Simulation summary

formula; case; functional; remark; transition-state energy (relative to the separated reactants) [eV]; activation barrier (from the adsorbed state) [eV]; reaction energy (from the separated reactants to the adsorbed products) [eV]; reaction energy (from the separated reactants to the separated products) [eV]
amorphous SiO2 with 4.1×10¹⁴ OH/cm²; "reaction [C4H10O2Si]H* + HfCl4 → [C4H10O2Si]HfCl3* + HCl at a full inhibitor layer of butyltrihydroxysilane (bound by Si(nBu)(OH)3 + H* → SiC4H11O2* + H2O; 2.8 per nm²), cell footprint 1.45 nm²"; r²SCAN+rVV10; "not checked against measurements; one patch of a glass that a learned potential made; the slab has a lower form"; -0.81; 0.82; -0.96; -0.58